Calculated properties

CH3CH2CH3 on the mixed aluminum/iridium-terminated IrAl (110) surface by detailed balance with unit sticking on optB88-vdW//rev-vdW-DF2 (remark: the same calculation in rev-vdW-DF2 missed its lab check on binding energies) -> log10 k_des(200 °C) in s⁻¹ 11.2, log10 k_des(300 °C) in s⁻¹ 11.8, log10 k_des(400 °C) in s⁻¹ 12.2
product complex (PC) for the silylation NbF5(g) + SiHCl3(g) → Nb(SiCl3)F4(g) + HF(g), spin multiplicity 1 by ωB97X-D3(BJ) -> entropy change from the isolated reactants at 298 K and 1 bar -143.9 J/(mol K), Hirshfeld partial charge summed over the first reactant's atoms -0.09 e
antiparallel bilayer HfS2 with AbC AcB stacking, biaxially strained by +2%, stacking written from the bottom layer up, anion sites capitalized by HSE06-D3(BJ) on r2SCAN+rVV10 geometries (remark: not checked against measurements) -> dipole potential step (upper vacuum relative to lower vacuum) 8.4 mV
gallium–iridium neutral-atom pair in isolation, energies in the center-of-mass system, collision at zero impact parameter, lowest state found by scalar-relativistic PBE0 (remark: not checked against measurements) -> turning-point distance for a collision energy of 300 eV 0.890 Å, turning-point distance for a collision energy of 1000 eV 0.665 Å, turning-point distance for a collision energy of 3000 eV 0.4918 Å
monoclinic hafnia, (N_O + C_O) complex, lowest-energy configuration for each charge state by r²SCAN (remark: not checked against measurements) -> algebraically smallest eigenvalue of Pij, the elastic dipole tensor, in the +3 charge state with EF at the valence-band edge (positive if the crystal expands) 0.7 eV, middle eigenvalue of the elastic dipole tensor, charge state +3, EF at the valence band maximum (positive for lattice expansion) 6.3 eV, largest principal elastic dipole component, q = +3, Fermi level referenced to and set at the VBM (positive sign for lattice dilation) 12.4 eV
bare α-MoO3(010), etch step ClF3(g) → ClF2 (on 1 O) + F (on 1 Mo) (ClF3 breaking its Cl-F bond), 1.29 nm² cell by r2SCAN+rVV10 (remark: not checked against measurements; the slab may be too thin) -> reactant adsorption energy before reaction (negative means binding) -0.40 eV, reaction energy from the separated reactants to the product 0.03 eV
gas-phase oxidative addition MoCp2 + H2 → MoH2Cp2 by transition-state theory with Eckart tunneling on r2SCAN-D4//ωB97X-D3(BJ) (remark: the same calculation in ωB97M-V missed its lab check on rates; needs a change of spin, so may be far slower; may be far slower at low pressure; a path in another spin may be far faster) -> log10 of the HPL rate coefficient (cm³ molecule⁻¹ s⁻¹) on the triplet PES at 100 °C -21.2, log10 of the HPL rate coefficient (cm³ molecule⁻¹ s⁻¹) on the triplet PES at 200 °C -19.0, log10 of the HPL rate coefficient (cm³ molecule⁻¹ s⁻¹) on the triplet PES at 300 °C -17.6, log10 of the HPL rate coefficient (cm³ molecule⁻¹ s⁻¹) on the triplet PES at 400 °C -16.6
(2×2)-O_fcc/Ir(111) at θ_O = 0.25, surface Ir atom (bonded to O and 9 Ir, and to Hf of the adsorbate; 1.3 Å below the adsorbate-free surface's top heavy atom) beside reacted HfI4 (split into HfI3 (on Ir and O) and I (on Ir)), coverage 0.98 × 10¹⁴ cm⁻² by r2SCAN ΔSCF on r2SCAN+rVV10 geometries (remark: its lab check passed, but had no case like this; other products may be lower) -> Ir 4f7/2 binding energy (referenced to the Fermi level, calibrated to one measured line) 60.67 eV, Ir 4f7/2 binding energy shift relative to the substrate peak -0.14 eV, initial-state contribution to the Ir 4f7/2 core-level shift relative to the substrate peak -0.26 eV, final-state component of the Ir 4f7/2 CLS (referenced to the substrate line) 0.12 eV